First-principles data

## Ge2N2O (Cmc21)
PBE0 results
calculated E_g (direct): 5.333 eV

## WNi8 (#139), +2.4% uniaxial strain along [100]
MEAM (force field) results
volume: 11.4 Å^3/atom

## BaLaMnRuO6 (#82)
r2SCAN meta-GGA results
heat of formation: -2.52 eV/atom

## Ni5Ag4 (#139), on the lattice of Pd5Ag4
WC results
DOS near E_F (about ±0.2 eV): 1.352 states/eV per atom
spin polarisation in the vicinity of the Fermi level: -71.19 %
largest local magnetic moment (spin contribution): 0.626 μB

## Zr2NbB4 (#71), on the lattice of Ti2NbB4
r2SCAN meta-GGA results
R(589 nm): 53.31 %
589 nm refractive index: 3.534
extinction coefficient κ (λ = 589 nm): 3.118
193 nm refractive index: 2.082
extinction coefficient κ (λ = 193 nm): 2.206

## LiBiOSe (P4/nmm)
r2SCAN meta-GGA results
volume: 17.8 Å^3/atom

## BaSnScNbO6 (#160)
SOGGA results
remark: doubtful
direction-averaged hole mass m_h (harmonic mean): 1.110 m0

## PbSnGePAs (#1)
optB86b-vdW results
volume: 26.8 Å^3/atom

## fluorite CaF2, -0.5% uniaxial strain along [111]
mBJ results
direction-averaged hole mass m_h (harmonic mean): 2.314 m0

## K4Zn4As2BiSb (I4mm)
PET-MAD-S 1.6 (machine-learned potential) results
volume: 27.0 Å^3/atom

## Na2GaBO4 (#82)
DFT-LDA results
average electron effective mass: 0.44 m0

## Hf4BP3 (#221)
HSE06 hybrid DFT results
DOS near E_F (about ±0.2 eV): 0.257 states/eV per atom

## CsCl-type CoSi, -0.8% uniaxial strain along [001]
SevenNet-l3i5 (machine-learned potential) results
volume: 10.8 Å^3/atom

## Au, +0.75% biaxial strain in the (111) plane
r2SCAN meta-GGA results
remark: doubtful
E(ε) − E(0): -0.257 meV atom⁻¹

## Ga2CrTeO8 (#65), on the lattice of In2CrTeO8
SOGGA11 results
DOS near E_F (about ±0.4 eV): 0.192 states/eV per atom
spin polarisation in the vicinity of the Fermi level: 99.31 %
largest local magnetic moment (spin contribution): 2.083 μB

## B4N2PAs (#8)
HSE06 hybrid DFT results
remark: doubtful: it includes the strain energy of another functional's geometry
heat of formation: -0.11 eV/atom